First-principles data

PBEsol ΔSCF on r2SCAN+rVV10 geometries run on TiN(111), with a full layer of O in the places of the next N, and H on one O in three, surface Ti atom (bonded to 3 O, and to 2 F and Cl of the adsorbate; 1.2 Å above the adsorbate-free surface's top heavy atom) beside reacted ClF3 (split into Cl (on Ti), 2 × F (on Ti) and HF (with H from the slab, with no bond to the surface)), coverage 1.08 per nm² (remark: its lab check passed, but had no case like this; an idealized termination; other products may be lower) finished: Ti 2p3/2 core-level shift with respect to the substrate line = 1.78 eV
r2SCAN ΔSCF on r2SCAN+rVV10 geometries run on clean C54-TiSi2(001), surface Ti atom (bonded to 5 Si, and to O of the adsorbate; level with the adsorbate-free surface's top heavy atom) beside reacted O2 (split into 2 × O (on Si and Ti)), adsorption density 0.64 nm⁻² (remark: its lab check passed, but had no case like this; the thin slab distorts; the surface is metastable, as it has a lower form; other products may be lower) finished: Ti 2p3/2 core-level shift with respect to the substrate line = 0.99 eV, initial-state contribution to the Ti 2p3/2 core-level shift relative to the substrate peak = 1.17 eV, relaxation contribution to the Ti 2p3/2 chemical shift with respect to the substrate peak = -0.18 eV